Computed values

PBE0-D3(BJ) run on gas-phase reaction Hf(MeCp)I3 → Hf(MeCp)I2 + I finished: d(Hf-I) to the leaving ligand in the reactant = 2.713 Å, overall Wiberg-Mayer bond order between the leaving ligand and the rest of the complex = 1.07, relaxed bond force constant k_relaxed for the bond that dissociates = 152 N/m, net Bader charge on the leaving group in the reactant = -0.56 e, D_e to unrelaxed fragments = 404 kJ mol⁻¹
harmonic transition-state theory on r²SCAN+rVV10//rev-vdW-DF2 run on the reaction CH3CH2CH2CH2* → CH3CH2CH2CH* + H* on Co/Si-terminated CoSi(100) (remark: the same calculation in rev-vdW-DF2 missed its lab check on barriers; the slab's lower magnetic state isn't used) finished: log10 of the forward rate constant in s⁻¹ at 200 °C = 7.9, log10 of the forward rate constant in s⁻¹ at 300 °C = 8.8, log10 of the forward rate constant in s⁻¹ at 400 °C = 9.4, log10(k_rev/s⁻¹) at 300 °C, per site at unit coverages = 11.6
HSE06 on r²SCAN geometries run on In-Ga-Zn oxide (amorphous, 1:3:2 metal atomic ratio), Zn atom (bonded to 4 O; 2.79 Å from the defect) at interstitial H (charge +1; as a hydroxyl; nearest metals Zn at 2.5 Å, In at 2.7 Å, Zn at 2.8 Å, Ga at 3.0 Å and Zn at 3.0 Å) (remark: such values missed their lab check; a learned potential made the glass) finished: C_Q(⁶⁷Zn) = -22.8 MHz
r²SCAN on r²SCAN+rVV10 geometries run on chlorine-passivated Si(111) surface with one Cl per outermost Si atom, Al atom (in C2H6Al; bonded to 2 C, and to Cl of the surface) of reacted AlMe3 (split into C2H6AlCl (with Cl from the slab, with no bond to the surface) and CH3 (on Si)), θ = 0.87 nm⁻² (remark: other products may be lower) finished: Bader effective charge of aluminum in the ground state = 2.27 e, Bader charge of Al with the core hole (hole charge included) = 2.31 e, extra electrons in the adsorbate's Bader volumes with the core hole relative to the ground state (overestimate of charge transfer) = 0.34
PBEsol + a wind-force scattering model run on Cu (Fm-3m), jump of one solute Zr atom into a neighboring Cu vacancy, 2.53 Å jump with fractional vector 0, 0.5, 0.5 (remark: the same calculation in r2SCAN missed its lab check; may depend on the cell's size) finished: electromigration wind-force coefficient K, Z*_wind × ρ, with j parallel to the jump vector (negative = force in the direction of electron flow) = -240 μΩ cm
LAK on r²SCAN geometries run on a-Ga-Zn-O (cation ratio Ga:Zn = 5:1), Ga atom (bonded to 4 O; to 5 O without the defect; 2.20 Å from the defect) at an O vacancy holding one H (charge +1; as H on metal; the missing O was bonded to 3 Ga; nearest metals Ga at 1.7 Å, Ga at 1.8 Å, Ga at 2.2 Å, Ga at 3.5 Å and Ga at 3.5 Å) (remark: such values missed their lab check; a learned potential made the glass) finished: ⁷¹Ga quadrupole coupling constant (C_Q) = 24.7 MHz
RPBE//rev-vdW-DF2 run on N(CH3)2* + N2H4* → HN(CH3)2* + NH2NH* on Mo(110) (remark: not checked against measurements) finished: reaction energy at infinite separation of the adsorbed species = -0.64 eV
LAK on r²SCAN geometries run on reduced-density amorphous InGaZnO4 (ρ = 5.24 g cm⁻³), O atom (bonded to 1 In, 1 Ga and 1 Zn; 3.69 Å from the defect) at interstitial H (charge -1; as H on metal; nearest metals In at 1.8 Å, In at 2.9 Å, Zn at 3.3 Å, In at 3.4 Å and Zn at 3.5 Å) (remark: such values missed their lab check; a learned potential made the glass; usually not the lowest form at this charge) finished: C_Q(¹⁷O) = 4.01 MHz
optB88-vdW//rev-vdW-DF2 run on HCN adsorbed on Si-terminated tetragonal WSi2(112) (remark: the same calculation in rev-vdW-DF2 missed its lab check; the surface itself rearranges) finished: E_ad (negative = bound) = -1.53 eV, formation energy (gas-phase references: CH4, NH3, H2) = 1.57 eV
DFT (r2SCAN) run on GaN (space group P63mc) doped with 2.7×10²¹ cm⁻³ Ge (6.25% of the Ga sublattice), neutral dopants in a periodic supercell, undoped r2SCAN lattice parameters, without SOC (remark: not checked against measurements) finished: Fermi energy measured from the bottom of the conduction band for rigid filling of the undoped host bands with as many electrons = 1.883 eV, DOS(E_F) of the pristine host under equivalent rigid-band electron doping = 3.7e+21 per eV per cm³
DFT (PBEsol) run on wz-Al0.67Sc0.33N:Zn,Ti with 2.08% Zn and 2.08% Ti as percentages of all cation sites, fully relaxed, single Al30Sc16TiZnN48 SQS finished: longitudinal sound velocity v_33^D = 8.28 km s⁻¹
r²SCAN + T-matrix run on 4H-SiC, Y replacing Si, 4H phase, silicon k position, net charge -1 on the defect (remark: not checked against measurements; the defect's scattering is probably a little low; a weak resonance can come from the cell's size) finished: resonant frequency of phonon–defect scattering = 3.9 THz
r²SCAN+rVV10 run on M-phase (P21/c) HfO2 (100) film with 6 layers of metal ions and vacuum on both sides, HF uptake: 1 per 27 Å² per face (remark: not checked against measurements; sensitive to the arrangement of H; the k-mesh can miss a band edge) finished: ionisation energy (mean of both faces) = 8.29 eV, E_ea averaged over the two sides = 3.64 eV, theoretical band-gap energy (counting any surface states) = 4.7 eV
LDA on PBEsol geometries run on WC (P-6m2), randomly placed Si atoms on W sites, 5.9 per 100 lattice sites, or 12% of the W sites (remark: some light atoms bonded to each other) finished: g(E_F), electronic density of states per atom at the Fermi level = 0.23 states/(eV atom)
DFT (PBEsol) run on fcc Ir Σ59(553)/[1-10] symmetric tilt boundary (remark: the same calculation in r2SCAN missed its lab check) finished: γ_GB = 1.669 J/m^2
DFT (r2SCAN) run on a-In-Zn-O (cation ratio In:Zn = 1:1), Zn atom (bonded to 4 O; 3.13 Å from the defect) at an O vacancy holding one H (charge +1; as H on metal; the missing O was bonded to 4 In; nearest metals In at 2.1 Å, In at 2.2 Å, In at 2.8 Å, Zn at 3.2 Å and In at 3.2 Å) (remark: such values missed their lab check; a learned potential made the glass; includes a lasting rearrangement of the glass) finished: C_Q(⁶⁷Zn) = 20.2 MHz, EFG asymmetry parameter η = 0.60
RPBE//r²SCAN+rVV10 run on α-cristobalite SiO2(101) surface with a single-silanol density of 4.9 nm⁻², reaction O-GaMe2* + H2O + H2O → O-GaMe(OH)* + CH4 + H2O (co-reactant's ligand exchange; following O-H* + GaMe3 → O-GaMe2* + CH4; the grafted Ga is bonded to one O and one OH of the surface), cell cross-section 1.63 nm² parallel to the surface (remark: r2SCAN+rVV10 missed its lab check on barriers) finished: barrier height referenced to the adsorbed state = 1.19 eV, apparent activation energy (TS relative to the separated reactants) = 0.30 eV, E_b,rev referenced to the adsorbed products = 1.75 eV
RPBE run on Rh vacancy in the (111) surface of fcc Rh, larger periodic cell containing 150 sites, ideal bulk-truncated surface (remark: the same calculation in r2SCAN missed its lab check on pure metals' adatoms) finished: hopping barrier = 1.26 eV
harmonic transition-state theory on RPBE//rev-vdW-DF2 run on MoI4* + H* → MoI3* + HI* on Si-terminated Mo3Si(110) (remark: the barrier may be too low, as DFT didn't follow the whole path) finished: log₁₀(k_1/s⁻¹), forward step, per site with θ = 1 for each adsorbed reactant, T = 200 °C = 1.9, log₁₀(k_1/s⁻¹), forward step, per site with θ = 1 for each adsorbed reactant, T = 300 °C = 4.2, log₁₀(k_1/s⁻¹), forward step, per site with θ = 1 for each adsorbed reactant, T = 400 °C = 5.8, log10(k_rev/s⁻¹) at 300 °C, per site at unit coverages = 3.7
LAK on r²SCAN geometries run on In-Ga-Zn oxide (amorphous, 5:1:6 metal atomic ratio), O atom (bonded to 1 In and 2 Zn at 1.91 to 2.04 Å), defect-free quenched configuration #3 (remark: such values missed their lab check; a learned potential made the glass) finished: C_Q(¹⁷O) = 3.97 MHz
optB88-vdW//rev-vdW-DF2 run on reaction Pt(acac)* + H* → Pt* + Hacac* on Pt(111), Hacac: acetylacetone (enol), acac: acetylacetonate (remark: the same calculation in rev-vdW-DF2 missed its lab check; the saddle is only one stage's, and another may be higher; DFT didn't follow the whole path) finished: reaction barrier referenced to the separately adsorbed reactants = 0.64 eV
r²SCAN on r²SCAN+rVV10 geometries run on bare CoSi2(111), ending in a Si-Co-Si trilayer, N atom (bonded to 3 H, and to Si of the surface) of intact adsorbed NH3, coverage 0.91 per nm² finished: Bader effective charge of nitrogen in the ground state = -1.39 e, Bader charge of N with the core hole (hole charge included) = -1.48 e, extra electrons in the adsorbate's Bader volumes with the core hole relative to the ground state (overestimate of charge transfer) = 0.42
scalar-relativistic LDA run on isolated neutral Na–Au diatomic system, energies in the center-of-mass system, classical scattering by the repulsive branch of the lowest state identified (remark: not checked against measurements) finished: transport cross-section σ_tr at E = 100 eV = 3.74 Å², transport cross-section σ_tr at E = 300 eV = 2.26 Å², transport cross-section σ_tr at E = 1000 eV = 1.17 Å², transport cross-section σ_tr at E = 3000 eV = 0.582 Å²
PBEsol + Landauer transport run on CsCl-type NiAl(110)/6.9 S atoms per nm²/CsCl-type NiAl(110) junction, stacking from bottom to top, close-packed rows parallel (remark: the same calculation in r2SCAN missed its lab check on sharp joins of pure metals; an idealized interface) finished: area-normalized resistance = 1.10 fΩ m², average reflection probability R = 53.1 %, area-normalized Landauer conductance = 0.4833 ×10¹⁵ S/m²
ωB97X-D3(BJ) run on reaction RuCl4(g) + Si2H6(g) → Ru(SiH3)Cl3(g) + SiH3Cl(g) (remark: a ground state's spin is unsure; a species has a lower, rearranged form) finished: entropy change of the reaction at 298 K and 1 bar = 24.2 J/(mol K), ZPE correction to ΔH_rxn = 4.6 kJ mol⁻¹
transition-state theory on PBE0-D3(BJ) with Lindemann falloff run on gas-phase reaction Al(CH2CHCH2)(N(CH3)2)2 → Al(N(CH3)2) + CH3N(CH3)CH2CHCH2 (remark: the same calculation in ωB97M-V missed its lab check on main-group rates; the saddle lies below the separated products) finished: log10 k (s⁻¹) at 300 °C in 100 Pa N2 = -3.3
r²SCAN+rVV10 run on M-phase (P21/c) Hf0.5Zr0.5O2 (110) film with 8 layers of metal ions and vacuum on both sides, hafnium and zirconium occupying alternate planes, 3 H2O added to each face of the 38 Å² cell (remark: not checked against measurements; sensitive to the arrangement of H) finished: eff. coordination no., cation layer 1 from the higher-vacuum-level side = 6.6, eff. coordination no., cation layer 2 from the higher-vacuum-level side = 6.8, eff. coordination no., cation layer 3 from the higher-vacuum-level side = 6.7, eff. coordination no., cation layer 4 from the higher-vacuum-level side = 6.8, eff. coordination no., cation layer 5 from the higher-vacuum-level side = 6.8, eff. coordination no., cation layer 6 from the higher-vacuum-level side = 6.7
LAK with a full core hole on r²SCAN geometries run on In-Ga-Zn oxide (amorphous, 2:1:1 metal atomic ratio), O atom (neighbours Ga at 1.89 Å (which has 4 O), In at 2.07 Å (4 O), In at 2.30 Å (6 O); 2.07 Å from the defect) at an O vacancy (charge +2; the missing O was bonded to 4 In; nearest metals In at 2.1 Å, In at 2.2 Å, In at 2.6 Å, In at 2.9 Å and In at 3.5 Å) (remark: such values missed their lab check; a learned potential made the glass) finished: O K-edge XAS onset shift vs. the same atom in the defect-free structure = -0.64 eV, O K-edge absorption centroid shift relative to the same atom without the defect = -0.42 eV
rev-vdW-DF2 run on reaction Ru(Me-amd)2* → Ru(Me-amd)* + Me-amd* on Ru(0001), Me-amd: N,N'-dimethylacetamidinate (remark: this method missed its lab check) finished: activation barrier relative to the adsorbed reactant = 0.80 eV
transition-state theory with Eckart tunneling on PBE0-D3(BJ)//ωB97X-D3(BJ) run on the gas-phase oxidative addition Ir(acac)(CO)2 + Si2H6 → Ir(SiH3)2(acac)(CO)2, acac: acetylacetonate (remark: the same calculation in ωB97M-V missed its lab check on rates; may be far slower at low pressure) finished: log₁₀ of the rate coefficient in cm³ molecule⁻¹ s⁻¹ at 100 °C in the high-pressure limit = -25.0, log₁₀ of the rate coefficient in cm³ molecule⁻¹ s⁻¹ at 200 °C in the high-pressure limit = -22.8, log₁₀ of the rate coefficient in cm³ molecule⁻¹ s⁻¹ at 300 °C in the high-pressure limit = -21.4, log₁₀ of the rate coefficient in cm³ molecule⁻¹ s⁻¹ at 400 °C in the high-pressure limit = -20.3
PBEsol on r²SCAN+rVV10 geometries run on rutile TiO2 with 1 Si for Ti in 8 formula units, stress-free, space group C2/m, the ideal rutile cell's axes a ≤ b (remark: not checked against measurements) finished: site-averaged aa component of the O Born effective charge tensor = -2.87 e, mean Born charge of oxygen in the b direction = -2.87 e, mean oxygen Born dynamical charge along c = -3.49 e
scalar-relativistic MP2 run on isolated neutral Co–Tl diatomic system, most stable electronic state found, E = 0 for the dissociated atoms (remark: not checked against measurements; lacks spin-orbit coupling, which matters here; less sure, as one determinant describes the pair poorly; far from CCSD(T), as second order isn't enough) finished: pair potential V(r) at r = 1.5 Å = 19.27 eV